Simulation summary

Calculations on a shorted metal-ferroelectric-metal structure of Pca2_1 Hf0.5Zr0.5O2(001) with O-terminated IrO2(100) as top and bottom electrodes (8 cation planes thick, ordered alloy, rutile IrO2 strained to fit the film, abrupt single-domain model, polarization counted from cubic fluorite, with 1/2 O added and 1/2 H added for each outermost cation at its top interface, polarized toward the top interface) with r²SCAN+rVV10 (remark: not checked against measurements; sensitive to spin) yield a D-field in the middle of the film of 55.5 μC/cm². With r²SCAN+rVV10, we obtain for a wurtzite Al0.86B0.14N(0001) capacitor with N-terminated MoN(0001) electrodes under short-circuit boundary conditions (8 cation planes thick, ordered alloy with zigzag chains of the rarer cation, NiAs-type MoN strained to fit the film, abrupt single-domain model) (remark: not checked against measurements; the electrode is strained by up to 6.4%; an electrode reconstructed; sensitive to spin) a D-field in the middle of the film of 129.9 μC/cm².